Calculated properties

Crystal & Space group & Functional & Transverse speed of sound in a polycrystal [km/s] & Elastic Debye temperature [K] \\
\hline
RbVOBr3Cl & P1 & HSE06 hybrid DFT & 0.964 & 100.5 \\
W3Si2Ge4 & C2 & GGA-PBEsol & 3.240 & 440.5 \\